Calculated properties

An O atom (bonded to 3 In at 2.06 to 2.33 Å; 2.1 Å from the defect's centre; 2.5 Å into the amorphous InGaZn4O7 from the interface) at an O vacancy (charge +2; 1.4 Å into the amorphous InGaZn4O7 from the interface) in a stack of a-Al2O3/a-InGaZn4O7 stack was studied in PBEsol ΔSCF on HSE06 geometries (remark: atoms' shifts narrowly missed their lab check; one small model of the interface), where its O 1s chemical shift from the average binding energy in the bulk-like region of the amorphous InGaZn4O7 in the absence of the defect equals 0.15 eV, its initial-state term of the O 1s XPS chemical shift, measured from the mean peak position within the amorphous InGaZn4O7 layer of the model without the defect equals 0.36 eV and its final-state relaxation component of the oxygen 1s photoemission shift from the average line inside the amorphous InGaZn4O7 before the defect is introduced equals -0.21 eV.